First-principles data

[r2SCAN meta-GGA] PrAuPb in P63/mmc: average atomic basin volume of praseodymium from Bader analysis = 22.6 Å³, average atomic basin volume of gold from Bader analysis = 28.1 Å³, average atomic basin volume of lead from Bader analysis = 29.8 Å³